Within r2SCAN, on the structure from r2SCAN, of the electrons alone, LiAl(CN2)2 (C2/c) is found to have a refractive index in r2SCAN of 1.860 and a birefringence in r2SCAN of 0.541.